Ca2AlN4 (space group I4/mmm, no. 139), fixed Ca2AlO4 cell
functional: PBEsol
density of states within about 0.2 eV of the Fermi level: 0.775 states/eV per atom